When an In atom (bonded to 6 O at 2.09 to 2.42 Å) in amorphous indium-zinc oxide (2:1 In:Zn) (defect-free, quenched sample 7) is calculated with LAK on r²SCAN geometries (remark: such values missed their lab check, which had only other elements; a learned potential made the glass), the quadrupole coupling C_Q of ¹¹⁵In is 217 MHz.

We ran LAK on r²SCAN geometries on an In atom (neighbours O at 2.07, 2.07, 2.13, 2.17 and 2.18 Å; nearest metal Ga at 3.14 Å; 2.66 Å from the defect) at interstitial H (charge +1; as a hydroxyl; nearest metals In at 2.7 Å, In at 2.7 Å, In at 2.8 Å, Ga at 3.0 Å and Ga at 3.4 Å) in amorphous indium-gallium oxide (1:1 In:Ga) (remark: such values missed their lab check, which had only other elements; a learned potential made the glass; the sign means little, as η is near 1) and found that its quadrupole coupling C_Q of ¹¹⁵In is 67 MHz and its field-gradient asymmetry η is 0.90.

We ran r2SCAN on an In atom (bonded to 5 O; 2.58 Å from the defect) at interstitial H (charge +1; as a hydroxyl; nearest metals In at 2.6 Å, In at 2.8 Å, In at 2.9 Å, In at 2.9 Å and In at 3.1 Å) in amorphous indium-zinc oxide (5:1 In:Zn) (remark: such values missed their lab check, which had only other elements; a learned potential made the glass) and found that its quadrupole coupling C_Q of ¹¹⁵In is 359 MHz and its field-gradient asymmetry η is 0.29.

When an In atom (bonded to 7 O; 3.86 Å from the defect) at interstitial H (charge +1; as a hydroxyl; nearest metals Zn at 2.2 Å, In at 2.5 Å, Zn at 2.5 Å, In at 2.5 Å and In at 2.6 Å) in amorphous In-Ga-Zn-O (In:Ga:Zn = 5:1:6) is calculated with LAK on r²SCAN geometries (remark: such values missed their lab check, which had only other elements; a learned potential made the glass), the quadrupole coupling C_Q of ¹¹⁵In is 133 MHz.

When an In atom (bonded to 6 O; 2.95 Å from the defect) at interstitial H (charge +1; as a hydroxyl; nearest metals In at 2.8 Å, In at 2.9 Å, In at 2.9 Å, In at 3.0 Å and In at 3.0 Å) in amorphous In-Ga-Zn-O (In:Ga:Zn = 10:1:1) is calculated with HSE06 on r²SCAN geometries (remark: such values missed their lab check, which had only other elements; a learned potential made the glass; includes a lasting rearrangement of the glass), the quadrupole coupling C_Q of ¹¹⁵In is 123 MHz.

We ran LAK on r²SCAN geometries on an In atom (bonded to 4 O; 3.64 Å from the defect) at an O vacancy (charge 0; the missing O was bonded to 2 Ga and 1 Zn; nearest metals Zn at 1.5 Å, Ga at 1.8 Å, Ga at 2.1 Å, Zn at 3.1 Å and Zn at 3.3 Å) in amorphous In-Ga-Zn-O (In:Ga:Zn = 1:1:2) (remark: such values missed their lab check, which had only other elements; a learned potential made the glass; includes a lasting rearrangement of the glass; the sign means little, as η is near 1) and found that its quadrupole coupling C_Q of ¹¹⁵In is -199 MHz.

We ran LAK on r²SCAN geometries on an In atom (bonded to 6 O at 2.03 to 2.57 Å) in amorphous In-Ga oxide (In:Ga = 2:1) (defect-free, quenched sample 8) (remark: such values missed their lab check, which had only other elements; a learned potential made the glass) and found that its quadrupole coupling C_Q of ¹¹⁵In is -385 MHz.

We ran HSE06 on r²SCAN geometries on an In atom (bonded to 6 O; to 5 O without the defect; 2.65 Å from the defect) at interstitial H (charge +1; as a hydroxyl; nearest metals Ga at 2.5 Å, In at 2.7 Å, Ga at 2.9 Å, In at 3.1 Å and Zn at 3.1 Å) in a-InGaZnO₄ cooled at a rate of 3 × 10¹² K/s (remark: such values missed their lab check, which had only other elements; a learned potential made the glass) and found that its quadrupole coupling C_Q of ¹¹⁵In is -374 MHz.

When an In atom (bonded to 4 O; to 5 O without the defect; 2.30 Å from the defect) at an O vacancy (charge +2; the missing O was bonded to 2 In and 1 Zn; nearest metals In at 2.2 Å, In at 2.3 Å, Zn at 2.5 Å, Zn at 2.9 Å and Ga at 3.5 Å) in amorphous In-Ga-Zn-O (In:Ga:Zn = 2:1:2) is calculated with LAK on r²SCAN geometries (remark: such values missed their lab check, which had only other elements; a learned potential made the glass), the quadrupole coupling C_Q of ¹¹⁵In is 246 MHz.

When an In atom (bonded to 6 O; 3.91 Å from the defect) at an O vacancy (charge 0; the missing O was bonded to 2 In and 2 Ga; nearest metals Ga at 1.7 Å, In at 1.9 Å, Ga at 2.6 Å, In at 2.7 Å and Ga at 3.6 Å) in amorphous In-Ga-Zn oxide (In:Ga:Zn = 2:3:1) is calculated with LAK on r²SCAN geometries (remark: such values missed their lab check, which had only other elements; a learned potential made the glass), the quadrupole coupling C_Q of ¹¹⁵In is 141 MHz.

We ran r2SCAN on an In atom (bonded to 5 O and 1 H; to 6 O without the defect; 1.98 Å from the defect) at an O vacancy holding one H (charge +1; as H on metal; the missing O was bonded to 3 In; nearest metals In at 2.0 Å, In at 2.1 Å, In at 2.3 Å, Zn at 2.8 Å and Ga at 3.3 Å) in amorphous In-Ga-Zn-O (In:Ga:Zn = 3:1:1) (remark: such values missed their lab check, which had only other elements; a learned potential made the glass; includes a lasting rearrangement of the glass) and found that its quadrupole coupling C_Q of ¹¹⁵In is -187 MHz and its field-gradient asymmetry η is 0.81.

We ran LAK on r²SCAN geometries on an In atom (bonded to 5 O at 2.06 to 2.25 Å) in amorphous In-Ga-Zn-O (In:Ga:Zn = 3:2:1) (defect-free, quenched sample 5) (remark: such values missed their lab check, which had only other elements; a learned potential made the glass) and found that its quadrupole coupling C_Q of ¹¹⁵In is 271 MHz.

We ran LAK on r²SCAN geometries on an In atom (bonded to 6 O at 2.09 to 2.37 Å) (the higher in coupling of 2 such) in amorphous In2O3 (defect-free, quenched sample 7) (remark: such values missed their lab check, which had only other elements; a learned potential made the glass) and found that its quadrupole coupling C_Q of ¹¹⁵In is -223 MHz.

We ran LAK on r²SCAN geometries on an In atom (bonded to 6 O at 2.07 to 2.23 Å) (the higher in coupling of 2 such) in amorphous In-Ga-Zn-O (In:Ga:Zn = 2:1:1) (defect-free, quenched sample 8) (remark: such values missed their lab check, which had only other elements; a learned potential made the glass; the sign means little, as η is near 1) and found that its quadrupole coupling C_Q of ¹¹⁵In is 132 MHz.

We ran LAK on r²SCAN geometries on an In atom (with a share of the trapped electrons; neighbours O at 2.11, 2.13, 2.18, 2.42 and 2.43 Å; nearest metal Ga at 2.63 Å; 3.1 Å from the defect) at interstitial H (charge -1; as a hydroxyl; nearest metals Ga at 2.5 Å, Ga at 2.5 Å, Ga at 2.6 Å, Ga at 2.6 Å and Ga at 2.9 Å) in amorphous In-Ga oxide (In:Ga = 1:5) (remark: such values missed their lab check, which had only other elements; a learned potential made the glass; metals trap two of the electrons, and in HSE06 such forms are almost never as stable as charge +1; includes a lasting rearrangement of the glass) and found that its quadrupole coupling C_Q of ¹¹⁵In is 365 MHz and its field-gradient asymmetry η is 0.57.

When an In atom (bonded to 4 O; to 6 O without the defect; 3.38 Å from the defect) at an O vacancy holding one H (charge +1; as H on metal; the missing O was bonded to 1 In and 2 Ga; nearest metals Ga at 1.8 Å, Ga at 2.2 Å, In at 3.3 Å, In at 3.4 Å and Ga at 3.5 Å) in amorphous In-Ga-Zn-O (In:Ga:Zn = 1:2:1) is calculated with LAK on r²SCAN geometries (remark: such values missed their lab check, which had only other elements; a learned potential made the glass), the quadrupole coupling C_Q of ¹¹⁵In is -287 MHz.

We ran LAK on r²SCAN geometries on an In atom (neighbours O at 2.07, 2.11, 2.17 and 2.22 Å; H at 1.88 Å; nearest metal Zn at 3.01 Å; 1.88 Å from the defect) at interstitial H (charge -1; as H on metal; nearest metals In at 1.9 Å, Zn at 2.0 Å, In at 2.2 Å, In at 3.0 Å and In at 3.4 Å) in amorphous indium-zinc oxide (1:1 In:Zn) (remark: such values missed their lab check, which had only other elements; a learned potential made the glass; usually not the lowest form at this charge; includes a lasting rearrangement of the glass) and found that its quadrupole coupling C_Q of ¹¹⁵In is 241 MHz and its field-gradient asymmetry η is 0.46.

When an In atom (bonded to 5 O and 1 H; to 6 O without the defect; 2.01 Å from the defect) at interstitial H (charge -1; as H on metal; nearest metals Ga at 1.7 Å, In at 2.0 Å, Ga at 2.6 Å, In at 3.6 Å and Ga at 3.7 Å) in amorphous indium-gallium oxide (3:1 In:Ga) is calculated with r2SCAN (remark: such values missed their lab check, which had only other elements; a learned potential made the glass; usually not the lowest form at this charge), the quadrupole coupling C_Q of ¹¹⁵In is -233 MHz and the field-gradient asymmetry η is 0.88.

We ran HSE06 on r²SCAN geometries on an In atom (bonded to 6 O; 3.86 Å from the defect) at two interstitial H from a split H2 (charge 0; as one H on metal and a hydroxyl; the metals nearest to either H are Zn at 1.7 Å, Zn at 1.7 Å, Zn at 2.3 Å, Zn at 2.4 Å and Zn at 2.6 Å) in amorphous indium-zinc oxide (1:5 In:Zn) (remark: such values missed their lab check, which had only other elements; a learned potential made the glass) and found that its quadrupole coupling C_Q of ¹¹⁵In is 153 MHz.

We ran HSE06 on r²SCAN geometries on an In atom (bonded to 6 O; to 5 O without the defect; 2.95 Å from the defect) at interstitial H (charge -1; as a hydroxyl; nearest metals Zn at 2.4 Å, In at 2.6 Å, In at 2.7 Å, In at 3.0 Å and In at 3.3 Å) in amorphous In-Ga-Zn-O (In:Ga:Zn = 4:1:1) (remark: such values missed their lab check, which had only other elements; a learned potential made the glass; metals trap two of the electrons, and in HSE06 such forms are almost never as stable as charge +1; includes a lasting rearrangement of the glass) and found that its quadrupole coupling C_Q of ¹¹⁵In is 296 MHz.

We ran LAK on r²SCAN geometries on an In atom (bonded to 6 O; 3.92 Å from the defect) at interstitial H (charge +1; as a hydroxyl; nearest metals In at 2.5 Å, In at 2.5 Å, In at 2.7 Å, Ga at 2.7 Å and Ga at 2.7 Å) in amorphous indium-gallium oxide (1:2 In:Ga) (remark: such values missed their lab check, which had only other elements; a learned potential made the glass) and found that its quadrupole coupling C_Q of ¹¹⁵In is 322 MHz.

When an In atom (neighbours O at 2.07, 2.17, 2.27, 2.32 and 2.46 Å; H at 1.75 Å; nearest metal Ga at 2.98 Å; 1.75 Å from the defect) at interstitial H (charge -1; as H on metal; nearest metals In at 1.7 Å, Ga at 2.6 Å, In at 2.7 Å, Ga at 2.8 Å and Zn at 2.8 Å) in amorphous In-Ga-Zn-O (In:Ga:Zn = 1:4:1) is calculated with r2SCAN (remark: such values missed their lab check, which had only other elements; a learned potential made the glass; usually not the lowest form at this charge), the quadrupole coupling C_Q of ¹¹⁵In is -281 MHz and the field-gradient asymmetry η is 0.87.

We ran HSE06 on r²SCAN geometries on an In atom (bonded to 5 O; 3.98 Å from the defect) at an O vacancy holding one H (charge +1; as H on metal; the missing O was bonded to 1 In and 3 Zn; nearest metals Zn at 1.9 Å, Zn at 1.9 Å, In at 2.4 Å, Zn at 2.8 Å and In at 3.0 Å) in amorphous indium-zinc oxide (1:2 In:Zn) (remark: such values missed their lab check, which had only other elements; a learned potential made the glass; includes a lasting rearrangement of the glass) and found that its quadrupole coupling C_Q of ¹¹⁵In is 238 MHz.

We ran r²SCAN with semicore states on an In atom (bonded to 4 O at 2.01 to 2.10 Å) in amorphous indium-zinc oxide (1:3 In:Zn) (defect-free, quenched sample 5) (remark: such values missed their lab check, which had only other elements; a learned potential made the glass) and found that its quadrupole coupling C_Q of ¹¹⁵In is 306 MHz.